| Compound | Symmetry | Functional | Result |
|---|---|---|---|
| MgFrI3 | P63/mmc | DFT (PBEsol) | second-order elastic constant C33 31.12 GPa; second-order elastic constant C44 0.85 GPa; isotropic Poisson ratio (VRH) 0.355 |
| HfTa2W3 | P-3m1 | DFT (PBEsol) | second-order elastic constant C33 328.5 GPa; second-order elastic constant C44 73.65 GPa; intraband plasma frequency ωp (isotropic average) 6.478 eV; in-plane Drude plasma frequency 6.630 eV; free-carrier plasma energy in the c direction 6.163 eV; directionally averaged resistivity–mean free path product 6.679 10⁻¹⁶ Ω m² |
| CuPtAg | P4/nmm | hybrid DFT (HSE06) | second-order elastic constant C33 152.0 GPa; second-order elastic constant C44 78.04 GPa; isotropic Poisson ratio (VRH) 0.383; polycrystalline longitudinal elastic wave velocity vl 3.777 km s⁻¹; polycrystalline transverse sound velocity 1.645 km s⁻¹; Debye temperature from elastic constants 225.3 K |
| AlIn2NAs2 | P3m1 | hybrid DFT (HSE06) | second-order elastic constant C33 160.9 GPa; second-order elastic constant C44 31.93 GPa; isotropic Poisson ratio (VRH) 0.309; Vickers hardness (empirical model) 5.173 GPa; polycrystalline longitudinal elastic wave velocity vl 4.838 km s⁻¹; polycrystalline transverse sound velocity 2.542 km s⁻¹ |
| LaRuRhAs2 | I-4m2 | hybrid DFT (HSE06) | second-order elastic constant C33 104.2 GPa; second-order elastic constant C44 35.63 GPa; isotropic Poisson ratio (VRH) 0.292; polycrystalline longitudinal elastic wave velocity vl 4.566 km s⁻¹; polycrystalline transverse sound velocity 2.473 km s⁻¹; Debye temperature from elastic constants 308.5 K |
| ZrTiSe2Te2 | P3m1 | HSE06+D3(BJ) | second-order elastic constant C33 66.50 GPa; second-order elastic constant C44 25.71 GPa; isotropic Poisson ratio (VRH) 0.194 |
| V3S2 | I4/mmm | rVV10 | second-order elastic constant C33 65.83 GPa; second-order elastic constant C44 15.61 GPa; isotropic Poisson ratio (VRH) 0.245 |
| Ta2Mo | P-3m1 | BEEF-vdW | second-order elastic constant C33 280.0 GPa; second-order elastic constant C44 60.62 GPa; isotropic Poisson ratio (VRH) 0.382; polycrystalline longitudinal elastic wave velocity vl 4.444 km s⁻¹; polycrystalline transverse sound velocity 1.942 km s⁻¹; Debye temperature from elastic constants 252.0 K |
| TiInAlZnO6 | R3 | DFT (PBEsol) | second-order elastic constant C33 271.8 GPa; second-order elastic constant C44 57.78 GPa; Γ-point frequency of the computational cell's topmost phonon branch 681.1 cm-1; ΔE_mix vs. R3 ZnIn2TiO6 and R3 ZnAl2TiO6 25.73 meV/atom; isotropic Poisson ratio (VRH) 0.336; polycrystalline longitudinal elastic wave velocity vl 6.865 km s⁻¹ |
| Ni2Rh3Hf3B | P-62m | DFT (PBEsol) | second-order elastic constant C33 312.9 GPa; second-order elastic constant C44 104.6 GPa; isotropic Poisson ratio (VRH) 0.297; polycrystalline longitudinal elastic wave velocity vl 5.239 km s⁻¹; polycrystalline transverse sound velocity 2.816 km s⁻¹; Debye temperature from elastic constants 389.2 K |
| ordered Sc0.5In0.5N | P3m1 | DFT (PBEsol) | second-order elastic constant C33 157.4 GPa; second-order elastic constant C44 48.92 GPa; isotropic Poisson ratio (VRH) 0.348; polycrystalline longitudinal elastic wave velocity vl 6.176 km s⁻¹; polycrystalline transverse sound velocity 2.980 km s⁻¹; Debye temperature from elastic constants 407.2 K |
| LuBaO6I | P312 | DFT (PBEsol) | second-order elastic constant C33 83.09 GPa; second-order elastic constant C44 31.04 GPa; isotropic Poisson ratio (VRH) 0.317; polycrystalline longitudinal elastic wave velocity vl 4.529 km s⁻¹; polycrystalline transverse sound velocity 2.343 km s⁻¹; Debye temperature from elastic constants 307.8 K |
| Hf3TiPd2 | P4mm | DFT (PBEsol) | second-order elastic constant C33 178.0 GPa; second-order elastic constant C44 82.19 GPa; intraband plasma frequency ωp (isotropic average) 4.305 eV; in-plane Drude plasma frequency 4.570 eV; free-carrier plasma energy in the c direction 3.717 eV; directionally averaged resistivity–mean free path product 12.78 10⁻¹⁶ Ω m² |
| Ga2CuAuO4 | P-6m2 | DFT (PBEsol) | second-order elastic constant C33 477.3 GPa; second-order elastic constant C44 29.14 GPa; isotropic Poisson ratio (VRH) 0.344; polycrystalline longitudinal elastic wave velocity vl 5.474 km s⁻¹; polycrystalline transverse sound velocity 2.672 km s⁻¹; Debye temperature from elastic constants 396.4 K |
| IrAgRb2Cl6 | I4/m | DFT (PBEsol) | second-order elastic constant C33 35.00 GPa; second-order elastic constant C44 5.57 GPa; isotropic Poisson ratio (VRH) 0.405; polycrystalline longitudinal elastic wave velocity vl 3.088 km s⁻¹; polycrystalline transverse sound velocity 1.232 km s⁻¹; Debye temperature from elastic constants 142.9 K |
| InTaTiC | P-6m2 | DFT (PBEsol) | second-order elastic constant C33 286.2 GPa; second-order elastic constant C44 111.9 GPa; isotropic Poisson ratio (VRH) 0.236; polycrystalline longitudinal elastic wave velocity vl 5.594 km s⁻¹; polycrystalline transverse sound velocity 3.290 km s⁻¹; Debye temperature from elastic constants 441.5 K |